Computed values

Within DFT (r2SCAN), Bi3AsO6 in P21 is found to have a formation energy of -1.29 eV per atom. InY3As2Te2 in R3m was studied in DFT (r2SCAN), where its formation energy equals -1.39 eV per atom.